## BaIrGe3 (#107), r2SCAN structure
LAK results
ballistic conductance per unit area across the (001) plane: 0.415 ×10¹⁵ S/m²
ballistic conductance per unit area across the (100) plane: 0.319 ×10¹⁵ S/m²
ballistic conductance per unit area across the (110) plane: 0.309 ×10¹⁵ S/m²
ballistic conductance per unit area across the (101) plane: 0.353 ×10¹⁵ S/m²
ballistic conductance per unit area across the (111) plane: 0.328 ×10¹⁵ S/m²

## tetragonal tin monophosphide, (111) top surface, current in that plane and perpendicular to [1-10], single crystal with fully diffuse surfaces
r2SCAN + a Boltzmann size-effect model results
remark: not checked against measurements; its bulk resistivity comes from a calculation that missed its lab check
ρ(295 K) of a square wire, w = h = 5 nm: 234 μΩ·cm
ρ(295 K) of a square wire, w = h = 10 nm: 135 μΩ·cm
ρ(295 K) of a square wire, w = h = 20 nm: 86.1 μΩ·cm

## amorphous InGaZnO4, O atom (bonded to 2 In and 1 Ga; 2.97 Å from the defect) at an O vacancy (charge +2; the missing O was bonded to 1 In and 3 Zn; nearest metals Zn at 2.0 Å, Zn at 2.1 Å, In at 2.3 Å, Zn at 2.6 Å and In at 3.2 Å)
HSE06 on r2SCAN geometries results
remark: such values missed their lab check; a learned potential made the glass; the sign means little, as η is near 1
electric quadrupole coupling constant C_Q of the O-17 nucleus: 3.91 MHz

## amorphous SiO2 with 4.1 OH per nm², tetrakis(ethylmethylamido)hafnium adsorbed on a full inhibitor layer of bis(dimethylamino)dimethylsilane (bound by SiMe2(NMe2)2 + H* → SiC4H12N* + C2H7N; 2.1 per nm²), less one molecule per cell,, 1.45 nm² cell
r2SCAN+rVV10 results
remark: one patch of a glass that a learned potential made; the reference layer relaxed to a lower form; the slab has a lower form
d(H_ads–O_surf), shortest: 2.51 Å
elevation of the precursor's Hf above the highest non-hydrogen atom of the undisturbed layer: 1.3 Å
net QTAIM (Bader) charge of the adsorbed species: 0.01 e